Calculated properties

According to a mean-field microkinetic model on optB88-vdW//rev-vdW-DF2 (worse than guessing on published processes), molybdenum deposition on the (111) face of molybdenum via thermal ALD half-cycles of Mo(N(CH3)2)4 and H2O (doses: 10 Pa for 2 s then 100 Pa for 10 s, with 5 s purges) (remark: this model missed its lab check; the model has no sink for the precursor's carbon, so any that stays limits growth; saturation is unsure, as dense layers rebuild the surface; self-limited growth) has a net growth per cycle (GPC) of Mo at 300 °C of 1.4 atoms/nm² and a net growth per cycle (GPC) of Mo at 400 °C of 2.4 atoms/nm².
At the level of a mean-field microkinetic model on RPBE//rev-vdW-DF2 (worse than guessing on published processes), Mo5Si3 thermal ALD with alternating MoF5 and SiH3Cl pulses, MoF5 first, on Si-terminated Mo5Si3(110) (doses: 10 Pa for 2 s then 100 Pa for 10 s, with 5 s purges) (remark: this model missed its lab check; growth from the precursor alone may be false; some by-products' volatility is assumed; saturation is unsure, as dense layers rebuild the surface; self-limited growth, off the film's composition; the amount may depend on the film's assumed reach) shows a net growth per cycle (GPC) of Mo at 400 °C of 0.19 atoms/nm² and a net growth per cycle (GPC) of Si at 400 °C of 0.38 atoms/nm².